First-principles data

| Compound | Space group | System | Functional | Remark | Result |
|---|---|---|---|---|---|
| ZnHgO2 | C2/c | - | HSE06 | - | calculated density 9.216 g/cm3; mean distance to the closest neighbouring atom 2.009 angstrom; length of lattice vector a 12.55 angstrom; cell parameter along the b axis 3.170 angstrom; unit cell dimension c 5.811 angstrom; lattice angle β of the conventional cell 111.8 ° |
| Ag2 Hg1 S3 Se1 Sn1 | Cm, no. 8 | uniaxially strained by +1% along [010] | AM05 | - | volume 25.1 Å³ per atom |
| ErPtBi | F-43m | +2% biaxial strain in the (001) plane | WC | doubtful: the run may have ended in a false, metastable or unconverged electronic or spin state | magnetic moment per atom 0.89 Bohr magnetons per atom |
| Ag1 Al4 Au1 Ca6 | I4/mmm, no. 139 | - | PET-OMat-S (machine-learned potential) | - | volume 25.4 Å³ per atom |